Computed values

Formula & System & Theory & Remark & Result \\
\hline
α-cristobalite SiO2(101) with 4.9 single silanols per nm² & reaction O-AlMe2* + Me2NNH2 → O-AlMe(NHNMe2)* + CH4 (co-reactant's ligand exchange; following O-H* + AlMe3 → O-AlMe2* + CH4; the grafted Al is bonded to one O and one OH of the surface), 1.63 nm² cell & r²SCAN+rVV10 & this method missed its lab check on barriers & activation energy from the adsorbed state 0.77 eV; E_TS relative to the separated reactants -0.43 eV; reverse barrier from the adsorbed products 0.57 eV \\
otherwise H-covered Ge(001) with a (2×1) reconstruction & reaction SiHCl3(g) → SiHCl2* + Cl* (dissociative adsorption; SiHCl2 goes to the Ge atom and Cl to the B atom) at the two atoms of one dimer (bare Ge and bare B), 2.56 nm² cell & rev-vdW-DF2//r²SCAN+rVV10 & r2SCAN+rVV10 missed its lab check on barriers & activation energy from the adsorbed state 0.38 eV; transition state energy with respect to the isolated reactants 0.03 eV; E_a,overall (largest energy increase from any state to a later one) 0.38 eV \\
β-Si3N4(0001) slab capped with 6.0 OH/nm² and 6.0 NH/nm² & etch step (*N)SiF3 + HCl(g) → *NH + SiClF3(g) (HCl breaking the last Si-N back bond; once the site has reacted with 2 HF), 1.50 nm² cell & HSE06-D3(BJ)//r²SCAN+rVV10 & r2SCAN+rVV10 missed its lab check on barriers; a higher saddle may lie on the way; a proton is already shared or passed in the adsorbed state; other bonds change too; the reference surface relaxed to a lower form; the surface is metastable, as it has a lower form & activation energy from the adsorbed state 1.54 eV \\
bare amorphous Al2O3 & etch step Cl2(g) → Cl (on 1 Al) + Cl (on 1 O), with the surface's Al-O formed (Cl2 breaking its Cl-Cl bond), 1.11 nm² cell & RPBE//r²SCAN+rVV10 & not checked against measurements; one patch of a glass that a learned potential made & activation energy from the adsorbed state 0.96 eV; barrier height relative to the separated reactants 0.65 eV; reverse activation energy 0.11 eV \\